Calculated properties

When the reaction [C2H5O]* + Hf(NEtMe)4 → NEtMe* + [C2H5O]Hf(NEtMe)3 (Hf(NEtMe)4 = tetrakis(ethylmethylamido)hafnium) at a full inhibitor layer of ethanol (bound by EtOH → C2H5O* + ½ H2; 4.7 per nm²), less one molecule per cell, on bare Cu(111) (1.48 nm² cell, gas at 10 Pa) is calculated with transition-state theory on rev-vdW-DF2//r2SCAN+rVV10 (remark: not checked against measurements; with estimated vibrations), the log10 of the rate constant of the reaction from the adsorbed state in s⁻¹ (250 °C) is 1.1.

We ran transition-state theory on optB88-vdW//r2SCAN+rVV10 on the reaction ZrCl4 → ZrCl3* + Cl* on amorphous Si3N4 with 4.3 NH2 and 4.3 NH per nm² (1.16 nm² cell, gas at 10 Pa) (remark: r2SCAN+rVV10 missed its lab check on sticking probabilities; its edge-sharing tetrahedra may be unusually reactive; one patch of a glass that a learned potential made; the slab has a lower form; with estimated vibrations) and found that its log10 of the rate constant of the reaction from the adsorbed state in s⁻¹ (250 °C) is 0.1.

We ran transition-state theory on optB88-vdW//r2SCAN+rVV10 on the reaction Ru(C5H5)(CO)2* + H2 → RuH(CO)2* + CpH on amorphous SiO2 with 4.1 OH per nm², carrying the product of O-H* + RuCpEt(CO)2 → O-Ru(C5H5)(CO)2* + C2H6 (1.45 nm² supercell, gas pressure 10 Pa) (remark: not checked against measurements; one patch of a glass that a learned potential made; the precursor's own reaction is doubtful; the slab has a lower form; with estimated vibrations) and found that its log10 of the rate constant of the reaction from the adsorbed state in s⁻¹ (250 °C) is -5.2.

We ran transition-state theory on optB88-vdW//r2SCAN+rVV10 on the reaction MoCp2H2 → C10H11Mo* + H* (by C-H scission; MoCp2H2 = bis(cyclopentadienyl)dihydridomolybdenum) at a full inhibitor layer of acetic acid (bound by AcOH → C2H3O* + O* + ½ H2; 3.9 per nm²), less one molecule per cell, on bare Mo(110) (1.54 nm² cell, gas at 10 Pa) (remark: not checked against measurements; the inhibitors move aside, over an unknown barrier; with estimated vibrations) and found that its log10 of the rate constant of the reaction from the adsorbed state in s⁻¹ (250 °C) is -3.1.

When the reaction Ru(tmm)(CO)3 → Ru(tmm)(CO)2* + CO* (Ru(tmm)(CO)3 = tricarbonyl(trimethylenemethane)ruthenium) at a full inhibitor layer of hexanethiol (bound by HexSH → C6H13S* + ½ H2; 5.6 per nm²) on clean (100)-oriented TiN surface (1.78 nm² supercell, gas pressure 10 Pa) is calculated with transition-state theory on rev-vdW-DF2//r2SCAN+rVV10 (remark: not checked against measurements; from a constrained structure, not a true saddle; its electronic state is in doubt; other bonds change too; with estimated vibrations), the log10 of the rate constant of the reaction from the adsorbed state in s⁻¹ (250 °C) is -58.8.

When the reaction Ru(acac)2(CO)2 → Ru(acac)2(CO)* + CO (Ru(acac)2(CO)2 = bis(acetylacetonato)dicarbonylruthenium) on Cu2O(100) model of the Cu native oxide, with 5.6 bridging OH sites per nm² (1.43 nm² supercell, gas pressure 10 Pa) is calculated with transition-state theory on optB88-vdW//r2SCAN+rVV10 (remark: r2SCAN+rVV10 missed its lab check on sticking probabilities; with estimated vibrations), the log10 of the rate constant of the reaction from the adsorbed state in s⁻¹ (250 °C) is -2.9.

We ran transition-state theory on optB88-vdW//r2SCAN+rVV10 on the reaction [C5HF6O2]* + HfCl4 → Cl* + [C5HF6O2]HfCl3* at a full inhibitor layer of hexafluoroacetylacetone (enol) (bound by Hhfac → C5HO2F6* + ½ H2; 2.5 per nm²) on clean ruthenium (0001) surface (1.57 nm² supercell, gas pressure 10 Pa) (remark: not checked against measurements; from a constrained structure, not a true saddle; the top may be a constrained point on the way into the layer; with estimated vibrations) and found that its log10 of the rate constant of the reaction from the adsorbed state in s⁻¹ (250 °C) is 3.3.

When the reaction [CH3O3S]* + HfCp(NMe2)3 → NMe2* + [CH3O3S]Hf(C5H5)(NMe2)2* (HfCp(NMe2)3 = (cyclopentadienyl)tris(dimethylamido)hafnium) at a full inhibitor layer of methanesulfonic acid (bound by MeSO3H + OH* → CH3SO3* + H2O; 4.2 per nm²), less one molecule per cell, on amorphous HfO2 with 6.7 OH/nm² (1.19 nm² supercell, gas pressure 10 Pa) is calculated with transition-state theory on ωB97M-V//r2SCAN+rVV10 (remark: not checked against measurements; from a constrained structure, not a true saddle; one patch of a glass that a learned potential made; the reference layer relaxed to a lower form; with estimated vibrations), the log10 of the rate constant of the reaction from the adsorbed state in s⁻¹ (250 °C) is -8.4.

We ran transition-state theory on optB88-vdW//r2SCAN+rVV10 on the reaction O-[C4H12NSi]* + Mo(NtBu)2(NMe2)2 → O-Mo(NtBu)2(NMe2)* + [C4H12NSi]NMe2 (Mo(NtBu)2(NMe2)2 = bis(tert-butylimido)bis(dimethylamido)molybdenum) at a full inhibitor layer of bis(dimethylamino)dimethylsilane (bound by SiMe2(NMe2)2 + H* → SiC4H12N* + C2H7N; 1.8 per nm²), less one molecule per cell, on amorphous Al2O3 with 7.2 OH/nm² (1.11 nm² supercell, gas pressure 10 Pa) (remark: not checked against measurements; an unconfirmed saddle; crowded by its periodic images; one patch of a glass that a learned potential made; other bonds change too; the slab has a lower form; with estimated vibrations) and found that its log10 of the rate constant of the reaction from the adsorbed state in s⁻¹ (250 °C) is -8.3.

We ran transition-state theory on optB88-vdW//r2SCAN+rVV10 on the reaction HfCp(NMe2)3 → C11H22HfN3* + H* (by C-H scission; HfCp(NMe2)3 = (cyclopentadienyl)tris(dimethylamido)hafnium) at a full inhibitor layer of CF3COOH (bound by CF3COOH → C2OF3* + O* + ½ H2; 3.4 per nm²) on clean tungsten (110) surface (1.48 nm² supercell, gas pressure 10 Pa) (remark: not checked against measurements; the adsorbed precursor is ionized, so this holds only at about one per cell; with estimated vibrations) and found that its log10 of the rate constant of the reaction from the adsorbed state in s⁻¹ (250 °C) is 10.4.

When the reaction [C5H7O2]* + Ru(tmm)(CO)3 → [C5H7O2]Ru(tmm)(CO)2* + CO (Ru(tmm)(CO)3 = tricarbonyl(trimethylenemethane)ruthenium) at a full inhibitor layer of acetylacetone (enol) (bound by Hacac + OH* → C5H7O2* + H2O; 2.0 per nm²), less one molecule per cell, on amorphous TiO2 with 4.1 OH per nm² (1.46 nm² cell, gas at 10 Pa) is calculated with transition-state theory on ωB97M-V//r2SCAN+rVV10 (remark: not checked against measurements; an unconfirmed saddle; one patch of a glass that a learned potential made; with estimated vibrations), the log10 of the rate constant of the reaction from the adsorbed state in s⁻¹ (250 °C) is -5.4.

When the reaction HfCp2Me2 → Hf(C5H5)2Me* + Me* (HfCp2Me2 = bis(cyclopentadienyl)dimethylhafnium) on hydroxylated monoclinic ZrO2(-111), with 4.5 bridging OH per nm² (1.33 nm² cell, gas at 10 Pa) is calculated with transition-state theory on ωB97M-V//r2SCAN+rVV10 (remark: r2SCAN+rVV10 missed its lab check on sticking probabilities; a lower path may exist; includes a rearrangement of the surface; with estimated vibrations), the log10 of the rate constant of the reaction from the adsorbed state in s⁻¹ (250 °C) is 7.0.